Simulation summary

regular Si-Si bond + H, near the SiO2/Si0.5Ge0.5(001) interface (Si0.5Ge0.5 relaxed), within Si0.5Ge0.5, 0.7 Å from interface no. 2
functional: TASK
remark: one site in one model; shallow levels aren't counted; the passivant doesn't stay bonded at the defect
preferred charge state in the p-type limit (Fermi level at the Si0.5Ge0.5 VBM): 1 e
equilibrium charge state with EF at the conduction band edge of Si0.5Ge0.5: -1 e